Simulation summary

## tetragonal MnGa3(100) slab (space group P4_2/mnm), 15.4 Å film
r2SCAN results
remark: doubtful
vacuum work function: 3.95 eV